Computed values

1. Na6Be8O11 (P-1): r²SCAN root-mean-square displacement of Na along one axis at 0 K 0.070 Å, root-mean-square displacement of Be along one axis at 0 K 0.061 Å, root-mean-square displacement of O along one axis at 0 K 0.059 Å
2. CaMg₅S₆ (C2/m): r²SCAN slope of the VB edge energy vs. temperature at T = 300 K in a fixed cell 0.28 meV/K, ZPR_v at fixed lattice constants 122 meV, electron–phonon renormalisation of the valence band maximum at 300 K with fixed lattice parameters 166 meV
3. AgCuScF₆ (C2/c): r²SCAN r.m.s. amplitude of vibration of scandium parallel to the a axis at 298 K 0.117 Å, root-mean-square displacement of scandium atoms along b at 298 K 0.111 Å, root-mean-square displacement of scandium along the c axis at 298 K 0.149 Å, r.m.s. amplitude of vibration of fluorine parallel to the a axis at 298 K 0.154 Å, root-mean-square displacement of fluorine atoms along b at 298 K 0.148 Å, root-mean-square displacement of fluorine along the c axis at 298 K 0.171 Å
4. SrSnS₃ (Cmcm): r²SCAN r.m.s. amplitude of vibration of sulfur parallel to the a axis at 298 K 0.103 Å, root-mean-square displacement of sulfur atoms along b at 298 K 0.096 Å, root-mean-square displacement of sulfur along the c axis at 298 K 0.089 Å
5. Na₆CoSe₄ (P6₃mc): r²SCAN mass-specific isochoric heat capacity at 298 K 0.513 J/(g K)
6. In₂GaAlTe₄ (C2), electrons in the conduction band: r2SCAN + SOC (remark: The undoped crystal's own electrons and holes change the coefficient by 10 μV/K or more up to 10¹⁹ per cm³ at 600 K and up to 10¹⁹ at 900 K, and the second set's often at heavier doping and lower temperature too. Those values hang on the gap, and on giving electrons and holes the same relaxation time. r2SCAN usually makes a gap too narrow. HSE06 gives these bands a gap of 0.70 eV) max. power factor/τ (T = 300 K) 38 ×10¹⁰ W/(m K² s), max. power factor/τ (T = 600 K) 79 ×10¹⁰ W/(m K² s), max. power factor/τ (T = 900 K) 100 ×10¹⁰ W/(m K² s)
7. Ba₂AlSbO₆ (Fm-3m): r²SCAN explicit (electron-phonon) part of the temperature derivative of the energy gap at 300 K -0.38 meV/K, constant-volume zero-point band-gap renormalisation -363 meV, fixed-lattice el-ph ΔE_g(300 K) including ZPR -412 meV
8. B-type Gd₂Si₂O₇: r2SCAN and HSE06 frequency of the highest polar LO mode 1080 cm^-1
9. hexagonal CuFeO₂, temperature: 600 K: r2SCAN+U median velocity of phonons carrying heat along the best-conducting direction 4.3 km/s, κ-weighted median phonon lifetime for transport along the most conductive direction 9.3 ps
10. CaCo(CO3)2 (R-3): r2SCAN+U (remark: without LO-TO splitting) highest-frequency Γ mode without LO–TO splitting 1422 cm^-1
11. SrPd₂SnSi (P4/nmm): PBEsol + SOC superconducting energy gap 0.22 meV, relative width of the superconducting gap distribution 100 %, London penetration length 53 nm, coherence length in the superconducting state 360 nm, renormalized Sommerfeld coefficient γ_0(1 + λ_ep) 8.8 mJ/(K² mol of formula units), D(E_F) including both spins 0.47 per eV per atom
12. Ba₂GeTe₂Se₂ (P2₁/m): r2SCAN+rVV10 ω_max 281 cm^-1, highest zone-centre LO frequency 281 cm^-1, phonon band centre 111 cm^-1, θ_D (from mean phonon frequency) 213 K, largest phonon band gap 54 cm^-1, vibrational zero-point energy 20.7 meV per atom